Calculated properties

Formula, Case, Theory, Remark, Result
amorphous SiO2 with 4.1 OH per nm², "reaction O-[C3H9Si]* + Ru(EtCp)(dmpd) → O-Ru(EtCp)* + [C3H9Si]dmpd (Ru(EtCp)(dmpd) = (2,4-dimethylpentadienyl)(ethylcyclopentadienyl)ruthenium) at a full inhibitor layer of (dimethylamino)trimethylsilane (bound by SiMe3(NMe2) + H* → SiC3H9* + C2H7N; 2.8 per nm²), less one molecule per cell,, 1.45 nm² cell, gas at 10 Pa", transition-state theory on ωB97M-V//r2SCAN+rVV10, "not checked against measurements; a higher saddle may lie on the way; from a constrained structure, not a true saddle; one patch of a glass that a learned potential made; the separated products may be too high; the slab has a lower form; with estimated vibrations", "log10 of net reaction events per site per second at 150 °C, disregarding competing reactions -31.4; log10 of net reaction events per site per second at 250 °C, disregarding competing reactions -24.9; log10 of net reaction events per site per second at 350 °C, disregarding competing reactions -20.5"
clean Ru(0001) surface, "reaction MoO2Cl2 → MoOCl2* + O* at a full inhibitor layer of trimethoxy(propyl)silane (bound by Si(nPr)(OMe)3 → SiC6H15O3* + ½ H2; 1.9 per nm²), supercell area 1.57 nm², p_gas = 10 Pa", transition-state theory on optB88-vdW//r2SCAN+rVV10, "not checked against measurements; from a constrained structure, not a true saddle; the adsorbed precursor is ionized, so this holds only at about one per cell; the inhibitors move aside, over an unknown barrier; the product can fall back, so it assumes a further step that takes 1 s; the top may be a constrained point on the way into the layer; with estimated vibrations", "log10 of net reaction events per site per second at 250 °C, disregarding competing reactions 4.2; log10 of net reaction events per site per second at 400 °C, disregarding competing reactions 2.7; log10 of net reaction events per site per second at 550 °C, disregarding competing reactions -0.2"
bare W(110), "reaction Ru(EtCp)2 → Ru(EtCp)* + EtCp* (Ru(EtCp)2 = bis(ethylcyclopentadienyl)ruthenium) at a full inhibitor layer of acetylacetone (enol) (bound by Hacac → C5H7O2* + ½ H2; 2.7 per nm²), 1.48 nm² cell, gas at 10 Pa", transition-state theory on r2SCAN+rVV10, "not checked against measurements; a structure isn't fully relaxed; from a constrained structure, not a true saddle; the final products' energy is unknown; the inhibitors move aside, over an unknown barrier; with estimated vibrations", "log10 of net reaction events per site per second at 150 °C, disregarding competing reactions -53.4; log10 of net reaction events per site per second at 250 °C, disregarding competing reactions -43.5; log10 of net reaction events per site per second at 350 °C, disregarding competing reactions -36.8"